When neutral antisite Co on the Ta sublattice in TaCo2B4 (space group No. 71) (35-atom simulation cell, with respect to the elemental phases) is calculated with DFT (PBEsol), the defect formation energy is 2.96 eV.
When a neutral vacancy on the Li sublattice in LiBaP (space group No. 194) (24-atom simulation cell, with respect to the elemental phases) is calculated with hybrid DFT (HSE06) (remark: doubtful: it includes the strain energy of another functional's geometry), the defect formation energy is 2.08 eV.
We ran DFT (PBEsol) on a neutral vacancy on the Al sublattice (next to 8 Al and 6 Cr) in Cr3Al4 (space group No. 139) (35-site supercell, μ_Cr at the Cr-rich limit) and found that its defect formation energy is 2.23 eV.
We ran hybrid DFT (HSE06) on neutral O in an interstitial position in W2Ru5Co (space group No. 38) (32-atom simulation cell, with respect to the elemental phases) (remark: doubtful: it includes the strain energy of another functional's geometry) and found that its defect formation energy is 0.07 eV.
We ran DFT (PBEsol) on a neutral vacancy on the Ir sublattice (next to 8 Co and 4 Rh) in Ir2RhCo4Ni (space group No. 123) (32-atom simulation cell, with respect to the elemental phases) and found that its defect formation energy is 1.73 eV.
We ran vdW-DF3-opt1 on a neutral vacancy on the Pt sublattice (site 3 of 4) in YZr2Pt9 (space group No. 123) (24-atom simulation cell, with respect to the elemental phases) (remark: doubtful: it includes the strain energy of another functional's geometry) and found that its defect formation energy is 2.46 eV.
We ran SevenNet-0 (machine-learned potential) on neutral antisite Sc on the Y sublattice in Y2ScNiCu2Al3 (space group No. 38) (36-atom simulation cell, with respect to the elemental phases) and found that its defect formation energy is -0.08 eV.
When a neutral Si vacancy in Y2PtSi (space group Amm2) (24-atom cell, from the pure elements) is calculated with DFT (PBEsol), the defect formation energy is 1.93 eV.
When a neutral vacancy on the In sublattice in MgSc2InN (space group No. 123) (30-atom simulation cell, with respect to the elemental phases) is calculated with hybrid DFT (HSE06) (remark: doubtful: it includes the strain energy of another functional's geometry), the defect formation energy is 3.58 eV.
When a neutral K vacancy in CsKSb3 (space group Fmmm) (30-atom cell, from the pure elements) is calculated with DFT (r2SCAN), the defect formation energy is 2.14 eV.
We ran hybrid DFT (HSE06) on neutral antisite Nb on the Ag sublattice in Nb3Mo3AgAl (space group No. 146) (32-atom simulation cell, with respect to the elemental phases) (remark: doubtful: it includes the strain energy of another functional's geometry) and found that its defect formation energy is -1.58 eV.
We ran PET-OMAD-S (machine-learned potential) on a neutral vacancy on the Ge sublattice (9-fold site) in Ca3Pt2Ge3 (space group No. 11) (32-atom simulation cell, with respect to the elemental phases) and found that its defect formation energy is 1.89 eV.
When a neutral N vacancy (site 6 of 6) in ScGa2Al3N6 (space group P3m1) (36-atom cell, from the pure elements) is calculated with DFT (r2SCAN), the defect formation energy is 4.62 eV.
When neutral antisite Ta on the Ba sublattice in rhombohedral double perovskite Ba2BiTaO6 (40-atom simulation cell, with respect to the elemental phases) is calculated with DFT (r2SCAN) (remark: doubtful), the defect formation energy is 4.91 eV.
When a neutral Cu-on-Mg antisite in Mg3Y3AuAgCu (space group P3) (27-atom cell, from the pure elements) is calculated with DFT (r2SCAN), the defect formation energy is 0.46 eV.
We ran hybrid DFT (HSE06) on a neutral Ni vacancy in CrNiGe (space group Cmcm) (24-atom cell, from the pure elements) (remark: doubtful: it includes the strain energy of another functional's geometry) and found that its defect formation energy is 0.72 eV.
We ran DFT (PBEsol) on a neutral vacancy on the Ir sublattice in W2Ru3Ir3 (space group No. 187) (24-atom simulation cell, with respect to the elemental phases) and found that its defect formation energy is 3.80 eV.
We ran r2SCAN+D3(BJ)-ATM on a neutral Ga-on-P antisite (site 1 of 4) in In6GaP4As3 (space group P1) (28-atom cell, from the pure elements) (remark: doubtful: it includes the strain energy of another functional's geometry) and found that its defect formation energy is 2.30 eV.
We ran r2SCAN+D3(BJ) on neutral N in an interstitial position in Hf2Te3 (space group No. 148) (30-site supercell, μ_Te at the Te-rich limit) (remark: doubtful: it includes the strain energy of another functional's geometry) and found that its defect formation energy is -0.76 eV.
When neutral O in an interstitial position in Ta4Rh3 (space group No. 191) (28-site supercell, μ_Ta at the Ta-rich limit) is calculated with DFT (PBEsol), the defect formation energy is -2.66 eV.
When a neutral vacancy on the As sublattice (next to 2 Ga and 2 In) in In2Ga3AlAs6 (space group No. 3) (24-atom simulation cell, with respect to the elemental phases) is calculated with PET-OMat-S (machine-learned potential), the defect formation energy is 2.18 eV.
We ran r2SCAN+rVV10 on a neutral vacancy on the Se sublattice in TlCuSe (space group No. 129) (24-atom simulation cell, with respect to the elemental phases) and found that its defect formation energy is 1.97 eV.
We ran rev-vdW-DF2 on a neutral vacancy on the As sublattice (next to 4 Al) in InAl5N4As2 (space group No. 146) (48-atom simulation cell, with respect to the elemental phases) (remark: doubtful: it includes the strain energy of another functional's geometry) and found that its defect formation energy is 2.41 eV.
When a neutral vacancy on the Ca sublattice in CaInN (space group No. 129) (24-atom simulation cell, with respect to the elemental phases) is calculated with mBEEF (remark: doubtful: it includes the strain energy of another functional's geometry), the defect formation energy is 5.16 eV.
We ran DFT (LDA) on neutral antisite C on the N sublattice in NbMo3C2N2 (space group No. 187) (32-atom simulation cell, with respect to the elemental phases) (remark: doubtful: it includes the strain energy of another functional's geometry) and found that its defect formation energy is 2.05 eV.
When a neutral vacancy on the O sublattice (next to 1 Mg and 5 Zn) in MgZn3O4 (space group No. 65) (32-atom simulation cell, with respect to the elemental phases) is calculated with DFT (PBEsol), the defect formation energy is 4.43 eV.
We ran PET-OMAD-S (machine-learned potential) on a neutral vacancy on the Sc sublattice in Sc6ZrS8 (space group No. 225) (30-atom simulation cell, with respect to the elemental phases) and found that its defect formation energy is 2.28 eV.
When a neutral Ni-on-Ti antisite (next to 4 Co, 2 Ni and 5 Si) in Ti2CoNiSi2 (space group Pmc21) (24-atom cell, from the pure elements) is calculated with DFT (r2SCAN), the defect formation energy is 1.91 eV.
We ran hybrid DFT (HSE06) on neutral antisite Au on the Pd sublattice (site 3 of 5) in MnPd14Au (space group No. 123) (32-atom simulation cell, with respect to the elemental phases) (remark: doubtful: it includes the strain energy of another functional's geometry) and found that its defect formation energy is -0.12 eV.
We ran DFT (r2SCAN) on a neutral vacancy on the Ta sublattice in Ti2TaW2N5 (space group No. 156) (40-atom simulation cell, with respect to the elemental phases) and found that its defect formation energy is 2.31 eV.
We ran hybrid DFT (HSE06) on neutral antisite Al on the Mg sublattice in MgNi2Al (space group No. 225) (32-atom simulation cell, with respect to the elemental phases) (remark: doubtful: it includes the strain energy of another functional's geometry) and found that its defect formation energy is -1.24 eV.
When neutral interstitial Ru in KRuTeO6 (space group No. 149) (27-atom simulation cell, with respect to the elemental phases) is calculated with hybrid DFT (HSE06) (remark: not the ground state; doubtful: it includes the strain energy of another functional's geometry), the defect formation energy is -1.55 eV.